orthorhombic cesium dicyanamide (CsC2N3) (space group #44) by r2SCAN+rVV10 → ρ_calc 2.44 g cm⁻³, ΔE vs. competing phases 165 meV per atom, cohesive energy of the solid 5.21 eV per atom
tetragonal scheelite bismuth vanadate (space group #88) by r2SCAN+rVV10 → ρ_calc 7.13 g cm⁻³, ΔE vs. competing phases -74 meV per atom, cohesive energy of the solid 5.32 eV per atom [experiment: BiVO4 (pucherite, Pbcn): density = 6.69 g/cm³]
monoclinic ReTcO4 (space group #13) by DFT-r2SCAN → ρ_calc 9.33 g cm⁻³, cohesive energy of the solid 5.86 eV per atom, DOS at the Fermi level 0.086 per eV per atom
K3InP2 (space group Ibam) by r2SCAN+rVV10 → ρ_calc 2.64 g cm⁻³, ΔE vs. competing phases -21 meV per atom, cohesive energy of the solid 2.61 eV per atom [experiment: density = 2.58 g/cm³ (orthorhombic, X-ray density)]
cubic rubidium hexafluorosilicate (Rb2SiF6) (space group #225) by DFT-r2SCAN → ρ_calc 3.51 g cm⁻³, ΔE vs. competing phases -85 meV per atom, cohesive energy of the solid 4.69 eV per atom [experiment: density = 3.332 g/cm³ (293 K)]
monoclinic TlAl3Te5 (space group #4) by r2SCAN+rVV10 → ρ_calc 5.10 g cm⁻³, ΔE vs. competing phases 46 meV per atom, cohesive energy of the solid 3.39 eV per atom
tetragonal LaIrGa (space group #129) by DFT-PBE → ρ_calc 9.74 g cm⁻³, cohesive energy of the solid 5.44 eV per atom, DOS at the Fermi level 0.77 per eV per atom
trigonal VWCl6 (space group #162) by r2SCAN+U+rVV10 → ρ_calc 3.77 g cm⁻³, ΔE vs. competing phases 54 meV per atom
ErRhAl (space group Pnma) by DFT-PBE → ρ_calc 8.71 g cm⁻³, ΔE vs. competing phases -82 meV per atom, DOS at the Fermi level 0.58 per eV per atom
rhombohedral lead lutetium tantalate (Pb2LuTaO6) (space group #146) by DFT-PBE → ρ_calc 9.77 g cm⁻³, ΔE vs. competing phases 12 meV per atom, cohesive energy of the solid 6.05 eV per atom
Ta3Fe2Si3 (space group Cmcm) by DFT-r2SCAN → ρ_calc 11.19 g cm⁻³, ΔE vs. competing phases 53 meV per atom, cohesive energy of the solid 6.39 eV per atom, DOS at the Fermi level 0.42 per eV per atom
tetragonal EuRh2B2 (space group #139) by DFT-PBE → ρ_calc 8.24 g cm⁻³, ΔE vs. competing phases 46 meV per atom, cohesive energy of the solid 5.75 eV per atom, DOS at the Fermi level 0.46 per eV per atom